compound	space group	case	functional	remark	longitudinal speed of sound in a polycrystal [km/s]	transverse speed of sound in a polycrystal [km/s]	elastic Debye temperature [K]	expt.
MnCu<sub>3</sub>	Pm-3m	-	SevenNet-l3i5 (machine-learned potential)	not the ground state	4.753	2.220	320.1	-
CrPS<sub>2</sub>	C2/m	-	PBEsol	doubtful: it relaxed to a cell whose proportions differ from the given one's by over 8%	5.501	2.764	356.8	-
ordered SnAs<sub>0.75</sub>P<sub>0.25</sub>	Pm-3m	-	PET-OMat-S (machine-learned potential)	-	4.324	2.472	284.3	-
Ru<sub>3</sub>Ga	Pm-3m	in the Fe<sub>3</sub>Ga lattice	SevenNet-0 (machine-learned potential)	-	6.347	2.421	354.8	-
double perovskite barium zinc tungstate	-	-	PET-OMAD-S (machine-learned potential)	-	5.240	2.743	385.8	-
Cs<sub>2</sub>SnF<sub>6</sub> (cesium hexafluorostannate)	Fm-3m	-	PET-MAD-S 1.6+D3(BJ) (machine-learned potential)	-	3.155	2.058	244.2	-
Sr<sub>2</sub>ScAgO<sub>6</sub>	Fm-3m	-	MACE-MPA-0 (machine-learned potential)	-	6.007	3.198	447.0	-
Mg6NAsBi2	Fm-3m	-	MACE-MPA-0 (machine-learned potential)	-	3.995	2.021	243.4	-
IrCo<sub>3</sub>Ni<sub>2</sub>	Amm2	-	PBEsol	-	5.814	3.107	462.3	-
Hf<sub>2</sub>Mn<sub>6</sub>B	Fm-3m	-	PET-OMat-S (machine-learned potential)	-	4.392	2.056	292.9	-
RaO (radium oxide)	Fm-3m	-	PET-MAD-S 1.6 (machine-learned potential)	-	3.179	1.607	187.8	-
EuHg	Pm-3m	-	HSE06	-	2.400	1.382	145.7	-
WCo<sub>7</sub>	Fm-3m	-	PET-OMat-S (machine-learned potential)	-	5.458	3.086	455.2	-
V<sub>2</sub>Pd<sub>3</sub>Pt<sub>3</sub>	Fmmm	-	HSE06	-	4.872	2.628	355.7	-
Zn<sub>3</sub>CuS<sub>4</sub>	P-43m	-	PBEsol	-	5.178	2.451	309.8	-
Mg3Cu3Bi4	P-43m	-	PET-OMat-S (machine-learned potential)	-	2.605	0.522	58.87	-
gamma-iron disilicide	-	-	PBEsol	-	6.934	2.653	384.1	FeSi2 (Cmce): Debye temperature = 630 K (0 K, calorimetric, heat capacity)
TlCuF<sub>3</sub>	Pm-3m	-	MACE-MPA-0 (machine-learned potential)	-	3.600	1.726	237.3	-
Rb2LiGaF6	Fm-3m	on the lattice of K2LiGaF6	PET-MAD-S 1.6 (machine-learned potential)	-	5.059	2.692	386.3	-
IrPd3	Pm-3m	-	SOGGA	-	5.155	2.624	361.8	-
Mn<sub>2</sub>Cd<sub>5</sub>Ga	Pbam	in the Mn<sub>2</sub>Zn<sub>5</sub>Ga lattice	PBEsol	-	6.103	2.908	412.6	-
Ba<sub>2</sub>AsTaO<sub>6</sub>	Fm-3m	-	PBEsol	-	5.874	3.215	442.1	-
Fe<sub>2</sub>CoSn	F-43m	-	PET-OMat-S (machine-learned potential)	-	5.067	2.722	381.9	-
PtCoAl	C2/m	-	PBEsol	-	5.151	2.655	377.4	-
NbMn2Ga	Fm-3m	-	MACE-MPA-0 (machine-learned potential)	-	6.057	3.357	459.8	-
CoLi<sub>7</sub>	Fm-3m	-	HSE06	not the ground state; doubtful	5.010	2.804	354.4	-
MgCuNiIn	F-43m	-	PET-OMat-S (machine-learned potential)	-	4.589	2.375	318.7	-
Co<sub>7</sub>Al	Fm-3m	-	PBEsol	-	6.310	3.253	493.7	-
Li<sub>3</sub>BiO<sub>4</sub>	I-43m	in the Li<sub>3</sub>NbO<sub>4</sub> lattice	SevenNet-0 (machine-learned potential)	-	5.127	2.601	407.0	-
TlNiF<sub>3</sub>	Pm-3m	in the TlPdF<sub>3</sub> lattice	MACE-MPA-0 (machine-learned potential)	-	3.003	1.751	227.5	-
YCrNi<sub>4</sub>	F-43m	-	PET-OMat-S (machine-learned potential)	-	5.316	2.741	381.4	-
LiMgCoPb	F-43m	in the LiMgPtPb lattice	MACE-MPA-0 (machine-learned potential)	-	3.049	1.780	223.6	-